Q: What does PBEsol ΔSCF on r²SCAN+rVV10 geometries give for a C atom (in a molecule with no bond to the surface; bonded to O and 3 C) of intact adsorbed tBuOH on α-cristobalite SiO$_2$(101) surface with 4.9 single silanol groups per nm² (θ = 0.61 nm⁻²) (remark: its lab check passed, but had no case like this)?
A: The C 1s BE (vs. E$_{vac}$ of the adsorbate-free surface, one-point calibration to experiment) is 292.54 eV.

Task: estimate the HSE06 ΔSCF on r²SCAN+rVV10 geometries result for a C atom (bonded to 3 H and N; one of 6 alike) of intact adsorbed SiH(NMe2)3 on clean m-HfO$_2$($\bar{1}$11) (θ = 0.76 nm⁻²) (remark: its lab check passed, but had no case like this).
Answer: C 1s BE (vs. E$_{vac}$ of the adsorbate-free surface, one-point calibration to experiment) 290.83 eV

Task: estimate the HSE06 ΔSCF on r²SCAN+rVV10 geometries result for a C atom (bonded to 3 H and N; one of 6 alike) of intact adsorbed Ga(NMe2)3 on hydroxylated α-Al2O3(0001), with 15.3 bridging OH per nm² (coverage 0.73 per nm²) (remark: its lab check passed, but had no case like this).
Answer: C 1s BE (vs. E$_{vac}$ of the adsorbate-free surface, one-point calibration to experiment) 289.79 eV

Q: What does PBEsol ΔSCF on r²SCAN+rVV10 geometries give for a C atom (bonded to H, 2 C and Co; one of 5 alike) of intact adsorbed CoCp(CO)2 on bare (10$\bar{1}$0) face of GaN (θ = 1.01 nm⁻²) (remark: its lab check passed, but had no case like this)?
A: The C 1s BE (vs. E$_{vac}$ of the adsorbate-free surface, one-point calibration to experiment) is 290.19 eV.

Task: estimate the HSE06 ΔSCF on r²SCAN+rVV10 geometries result for a C atom (bonded to 3 H and C; one of 3 alike) of intact adsorbed tBuCOOH on hydroxylated monoclinic ZrO$_2$($\bar{1}$11) surface (4.5 bridging OH/nm²) (θ = 0.75 nm⁻²) (remark: its lab check passed, but had no case like this; at best metastable, as a reacted form is lower).
Answer: C 1s BE (vs. E$_{vac}$ of the adsorbate-free surface, one-point calibration to experiment) 290.22 eV

Task: estimate the HSE06 ΔSCF on r²SCAN+rVV10 geometries result for a C atom (bonded to H and 2 C; one of 3 alike) of intact adsorbed pyridine on fluorine-terminated anatase TiO$_2$(101) (5.2 terminal F/nm², 5.2 bridging F/nm²) (θ = 0.86 nm⁻²) (remark: its lab check passed, but had no case like this).
Answer: C 1s BE (vs. E$_{vac}$ of the adsorbate-free surface, one-point calibration to experiment) 291.63 eV

Task: estimate the HSE06 ΔSCF on r²SCAN+rVV10 geometries result for a C atom (in C8H26N4Sn; bonded to 3 H and N; one of 8 alike) of reacted Sn(NMe2)4 (turned into C8H26N4Sn (with H2 from the slab, on Ge)) on Si$_{0.5}$Ge$_{0.5}$(100) surface with OH bound to the Si atom and H to the Ge atom of each dimer, on alternating sides of the row (θ = 0.82 nm⁻²) (remark: its lab check passed, but had no case like this; one random arrangement of the alloy; other products may be lower).
Answer: C 1s BE (vs. E$_{vac}$ of the adsorbate-free surface, one-point calibration to experiment) 290.11 eV

Task: estimate the PBEsol ΔSCF on r²SCAN+rVV10 geometries result for a C atom (in C4H12N2Sn; bonded to 3 H and N; one of 4 alike) of the adsorbed product of the step O-H* + O-Sn(NMe2)3* → (O)2Sn(NMe2)2* + HNMe2 (earlier: Sn(NMe2)4 binds at O-H and loses NMe2 as HNMe2) on hydroxyl-covered β-Ga$_2$O$_3$(010) slab with 5.8 terminal and 5.8 bridging OH per nm² of surface (θ = 0.73 nm⁻²) (remark: its lab check passed, but had no case like this; the product may have lower forms).
Answer: C 1s BE (vs. E$_{vac}$ of the adsorbate-free surface, one-point calibration to experiment) 289.88 eV